Computed values

Crystal & Case & Theory & Peak restoring force on Se [eV/Å] & Se rise at F$_{max}$ [Å] & Outgoing angle θ$_{out}$ measured from the normal as the Se gets clear of the surface [°] & Lateral kinetic energy of the Se atom as it clears the surface [eV] & Total kinetic energy of the slab atoms at the moment the Se comes clear [eV] & max. displacement in the slab as the Se gets clear [Å] \\
\hline
ML WSe$_{2}$ & recoil ejection of Se from the surface, kick 25° from the outward normal at a random open azimuth to the Se atom, which has 3 Se-W bonds to the surface and is outermost, 1.51 nm² cell at 0 K, one trajectory after a recoil of 6.472 eV & r²SCAN molecular dynamics & 3.73 & 0.67 & 32 & 0.12 & 0.51 & 0.18 \\